Calculated properties

Task: estimate the r2SCAN meta-GGA result for a (111)-oriented surface of MgTiZn2 in P4/mmm (terminated by MgTiZn2 over MgTiZn2).
Answer: surface energy σ 1.4 J/m2

Task: estimate the r2SCAN meta-GGA result for a (100)-oriented surface of cubic Laves phase EuRh2 (terminated by half a layer of Eu over 2 Rh).
Answer: on-site magnetic moment μ of the outermost Eu atoms 6.86 μ_B and on-site magnetic moment μ of the outermost Rh atoms 0.45 μ_B

Q: What does r2SCAN meta-GGA give for a (110)-oriented surface of Ti4NbC4 in I4/m (terminated by half a layer of Nb over TiC)?
A: The mean of the two principal surface stresses (tension positive) is 1.2 N/m.

Task: estimate the r2SCAN meta-GGA result for tetragonal MnFeAs in P4/nmm.
Answer: magnetization M 0.9 μ_B/atom

Q: What does r2SCAN meta-GGA give for the Sc(Zr)-V(O) complex in monoclinic zirconium(IV) oxide in P2_1/c?
A: The pairing energy (Sc(Zr)[0] + V(O)[+2] -> (Sc(Zr)-V(O))[+2], > 0 is attractive) is 0.48 eV, the pairing energy (Sc(Zr)[-1] + V(O)[+2] -> (Sc(Zr)-V(O))[+1], > 0 is attractive) is 0.78 eV, the pairing energy (Sc(Zr)[-1] + V(O)[+1] -> (Sc(Zr)-V(O))[0], > 0 is attractive) is 0.43 eV and the pairing energy (Sc(Zr)[-1] + V(O)[0] -> (Sc(Zr)-V(O))[-1], > 0 is attractive) is 0.01 eV.

Task: estimate the r2SCAN+U result for a (001)-oriented surface of TaVO4 in P2/c (terminated by 2 O over TaV).
Answer: occupied surface-state energy referenced to the valence band top 0.20 eV and mean of the two principal surface stresses (tension positive) 0.7 N/m

Q: What does r2SCAN with HSE06 band edges give for F on S's site in SrCuSF in P4/nmm?
A: The E(+1/-1) - E_VBM is 1.40 eV and the E_CBM - E(+1/-1) is 1.48 eV.

Task: estimate the r2SCAN meta-GGA result for the In(Si)-V(Si) complex in elemental silicon (Si).
Answer: E(+1/0) - E_VBM 0.18 eV, E(0/-1) - E_VBM 0.46 eV and E(-1/-2) - E_VBM 0.89 eV

Task: estimate the r2SCAN meta-GGA result for a (100)-oriented surface of Mn2Al3 in P4_132 (terminated by Al over Mn).
Answer: vacuum work function 4.3 eV

Task: estimate the r2SCAN with HSE06 band edges result for the Vac(O) defect in barium orthovanadate (Ba3V2O8) in R-3m (direct coordinates 0 0 0.33, Wyckoff symbol 6c) (remark: further charges may be stable).
Answer: E(+2/+1) - E_VBM 3.31 eV, E_CBM - E(+2/+1) 2.08 eV, E(+1/0) - E_VBM 3.75 eV and E_CBM - E(+1/0) 1.64 eV

Q: What does HSE06 hybrid DFT give for the (001) surface of BaMoO4 in C2/m (ending in BaO2 (out of BaO3) over 2 O, from the bulk band edges)?
A: The valence band maximum below the vacuum level is 7.4 eV.

Q: What does r2SCAN with HSE06 band edges give for the Mg(Dy) defect in scheelite-type dysprosium orthoniobate?
A: The number of unpaired electrons outside 4f shells in charge state +2 is 1, the number of unpaired electrons outside 4f shells in charge state +1 is 0.00 and the number of unpaired electrons outside 4f shells in charge state -1 is 0.00.